Simulation summary

WC gives CdNb2O6 (C2/m) a calculated band gap of 3.45 eV.
SOGGA11 gives δ′-Ti2N (I41/amd) (-3% biaxial strain in the (100) plane, other dimensions held) a calculated band gap of 0.00 eV.
PBEsol+SOC predicts that AuI (F4̄3m) has a calculated band gap of 0.00 eV.
TASK predicts that GeO₃Zn (Amm2) has a calculated band gap of 3.12 eV.